DFT results

When a neutral Te-on-Hg antisite in Cd2HgZnTe4 (space group I-4) (40-atom cell) is calculated with HSE06@PBE, the theoretical largest energy gap near the Fermi level is 1.069 eV and the theoretical energy separation between the highest filled and lowest empty states is 1.069 eV. We ran GGA-PBEsol on a neutral Se-on-S antisite (site 3 of 4) in MgZn4S4Se (space group Cm) (30-atom cell) and found that its average outward relaxation of the first-neighbor shell around the defect is 0.088 Å and its largest displacement of a host atom is 0.091 Å. When rutile GeO2(100) (space group No. 136) (15.6 Å slab) is calculated with revPBE, the ionization energy is 8.11 eV. We ran GGA-PBEsol on ordered ZnSe0.5S0.5 (space group No. 8) and found that its ΔH_mix relative to ZnSe (P63mc) and ZnS (P63mc) is 10.30 meV per atom.